Compound; Space group; Case; Method; Result
BaMgHgSb2; Pnma; -; Boltzmann equation in r²SCAN+rVV10; r2SCAN Boltzmann-equation mean phonon linewidth relative to frequency at 300 K 9.39 %
LiCuS; F-43m; temperature: 300; Boltzmann equation in r²SCAN+D4; r2SCAN Boltzmann-equation mean phonon linewidth relative to frequency at 300 K 10.38 %
Cu3VTe4; I-4c2; temperature: 300; Boltzmann equation in r²SCAN+rVV10; r2SCAN Boltzmann-equation mean phonon linewidth relative to frequency at 300 K 9.98 %
TiTaRu4AlSi; P4/mmm; temperature: 300; Boltzmann equation in r²SCAN; "r2SCAN Boltzmann-equation mean phonon linewidth relative to frequency at 300 K 0.33 %; ratio of coherence conductivity κc to total lattice thermal conductivity κL at 300 K (BTE with the r2SCAN functional) 0.60 %"
CsLuW2O8; P-3m1; temperature: 300; Boltzmann equation in r²SCAN; r2SCAN Boltzmann-equation mean phonon linewidth relative to frequency at 300 K 34.30 %
Ge2IrO6; P42/mnm; temperature: 300; Boltzmann equation in r²SCAN; "r2SCAN Boltzmann-equation mean phonon linewidth relative to frequency at 300 K 0.79 %; ratio of coherence conductivity κc to total lattice thermal conductivity κL at 300 K (BTE with the r2SCAN functional) 1.24 %"
YCoC; P42/mmc; temperature: 300; Boltzmann equation in r²SCAN; "r2SCAN Boltzmann-equation mean phonon linewidth relative to frequency at 300 K 0.30 %; ratio of coherence conductivity κc to total lattice thermal conductivity κL at 300 K (BTE with the r2SCAN functional) 1.00 %"
ScMo(BO3)2; R-3; temperature: 300; Boltzmann equation in r²SCAN; "r2SCAN Boltzmann-equation mean phonon linewidth relative to frequency at 300 K 0.76 %; ratio of coherence conductivity κc to total lattice thermal conductivity κL at 300 K (BTE with the r2SCAN functional) 1.44 %"
Ta2V4O9; P-3c1; temperature: 300; Boltzmann equation in r²SCAN; "r2SCAN Boltzmann-equation mean phonon linewidth relative to frequency at 300 K 1.12 %; ratio of coherence conductivity κc to total lattice thermal conductivity κL at 300 K (BTE with the r2SCAN functional) 2.61 %"
Ba11InSb3As6; Iba2; temperature: 300; Boltzmann equation in r²SCAN; "r2SCAN Boltzmann-equation mean phonon linewidth relative to frequency at 300 K 7.16 %; ratio of coherence conductivity κc to total lattice thermal conductivity κL at 300 K (BTE with the r2SCAN functional) 68.57 %"
Mg2Mn3O8; C2/m; temperature: 300; Boltzmann equation in r²SCAN; "r2SCAN Boltzmann-equation mean phonon linewidth relative to frequency at 300 K 1.10 %; ratio of coherence conductivity κc to total lattice thermal conductivity κL at 300 K (BTE with the r2SCAN functional) 2.00 %"
NiGa12O19; R-3; temperature: 300; Boltzmann equation in r²SCAN; "r2SCAN Boltzmann-equation mean phonon linewidth relative to frequency at 300 K 1.62 %; ratio of coherence conductivity κc to total lattice thermal conductivity κL at 300 K (BTE with the r2SCAN functional) 8.63 %"